Calculations on the fragmentation of surface-bound CHNH into surface-bound CH and NH on the (001) face of beta-Mo2N terminated by molybdenum and nitrogen with rev-vdW-DF2 (remark: this method missed its lab check) yield an intrinsic activation energy of the surface step, from the adsorbed reactant of 1.71 eV.